DFT results

Task: estimate the transition-state theory on optB88-vdW//r2SCAN+rVV10 (no better than guessing on published processes) result for the initial uptake of MoF6 after the inhibitor butanethiol (100 Pa; a full layer wherever it stays) on clean TiN(100) vs. amorphous Si$_{3}$N$_{4}$ (4.3 NH$_{2}$/nm², 4.3 NH/nm²) (at 10 Pa precursor) (remark: r2SCAN+rVV10 missed its lab check on sticking probabilities; first steps on ideal surfaces, not a film's selectivity; one patch of a glass that a learned potential made; the slab has a lower form; this approach missed its lab check on selectivity; uptake on TiN(100) is rough).
Answer: log10 of the uptake rate on TiN(100) over that on Si3N4 (250 °C) -13.3 and log10 of the uptake rate on TiN(100) over that on Si3N4 (400 °C) -9.8